According to r2SCAN on HSE06 geometries, an oxygen vacancy defect paired with a carbon substitutional on aluminum in sapphire (Al₂O₃) (charge 0, spin 1/2, about C1 symmetry, nucleus: O with 4 Al at 1.80 to 2.03 Å, 2.41 Å from the atom with the most spin) (remark: this charge is never the stable one) has a ¹⁷O quadrupolar coupling constant C_Q of 2.62 MHz and a site spin magnetisation (Voronoi-cell integration) of 0.040 electrons.
According to r2SCAN on HSE06 geometries, a copper interstitial defect paired with an aluminum substitutional on silicon in alpha-quartz SiO₂ (P3₂21) (charge -1, spin 1/2, about C2 symmetry, nucleus: O with 2 Si at 1.60 to 1.72 Å, 2.54 Å from the atom with the most spin, mean of 2 alike) (remark: this charge is never the stable one) has a ¹⁷O quadrupolar coupling constant C_Q of -4.30 MHz and a site spin magnetisation (Voronoi-cell integration) of 0.154 electrons.
At the HSE06 level, a zirconium substitutional on hafnium in m-HfO₂ (charge -1, spin 1/2, about C1 symmetry, nucleus: O with 3 Hf at 2.12 to 2.24 Å and 1 Zr at 2.25 Å, 2.25 Å from the atom with the most spin) (remark: the sign means little, as η is near 1) shows a ¹⁷O quadrupolar coupling constant C_Q of -0.47 MHz and an asymmetry of the EFG tensor of 0.99.
According to r2SCAN on HSE06 geometries, N on O's site next to N on O's site in beta-Ga2O3 (C2/m) (charge -1, spin 1/2, on the O site with 3 Ga at a mean 1.87 Å and the O site with 3 Ga at a mean 1.87 Å, about C2h symmetry, nucleus: O with 4 Ga at 1.88 to 2.15 Å, 2.88 Å from the atom with the most spin, mean of 4 alike) (remark: this charge is never the stable one; the sign means little, as η is near 1) has a ¹⁷O quadrupolar coupling constant C_Q of -2.04 MHz.
At the r2SCAN on HSE06 geometries level, W on Ti's site in rutile TiO2 (P42/mnm) (charge +1, spin 1/2, about D2h symmetry, nucleus: O with 3 Ti at 1.94 to 1.96 Å, 5.44 Å from the atom with the most spin, mean of 4 alike) shows a ¹⁷O quadrupolar coupling constant C_Q of 1.28 MHz and a site spin magnetisation (Voronoi-cell integration) of 0.000 electrons.
At the r2SCAN on HSE06 geometries level, a nitrogen substitutional on oxygen paired with an aluminum substitutional on gallium in InGaZnO₄ (P2/m) (Ga and Zn ordered in rows, charge +2, spin 1/2, on the O site with 2 Ga and 2 Zn at a mean 1.99 Å, about Cs symmetry, nucleus: O with 2 Ga at 1.86 to 1.93 Å and 1 Zn at 2.06 Å, 3.09 Å from the atom with the most spin, mean of 2 alike) shows a ¹⁷O quadrupolar coupling constant C_Q of 3.88 MHz and a site spin magnetisation (Voronoi-cell integration) of 0.013 electrons.
At the r2SCAN on HSE06 geometries level, an arsenic substitutional on oxygen in ZnO (charge +1, spin 1, about C1 symmetry, nucleus: O with 4 Zn at 1.92 to 1.99 Å, 3.34 Å from the atom with the most spin) shows a ¹⁷O quadrupolar coupling constant C_Q of -0.84 MHz and a site spin magnetisation (Voronoi-cell integration) of 0.063 electrons.
At the r2SCAN on HSE06 geometries level, a silicon–oxygen divacancy in HfSiO₄ (I4₁/amd) (charge -3, spin 1/2, about Cs symmetry, nucleus: O with 1 Si at 1.60 Å and 2 Hf at 2.11 to 2.25 Å, 5.74 Å from the atom with the most spin) shows a ¹⁷O quadrupolar coupling constant C_Q of -2.59 MHz and a site spin magnetisation (Voronoi-cell integration) of 0.008 electrons.
At the r2SCAN on HSE06 geometries level, a carbon substitutional on oxygen in monoclinic ZrO₂ (charge -1, spin 1/2, on the O site with 4 Zr at a mean 2.21 Å, about C1 symmetry, nucleus: O with 3 Zr at 2.05 to 2.17 Å, 2.96 Å from the atom with the most spin) (remark: this charge is never the stable one) shows a ¹⁷O quadrupolar coupling constant C_Q of -0.56 MHz and a site spin magnetisation (Voronoi-cell integration) of 0.023 electrons.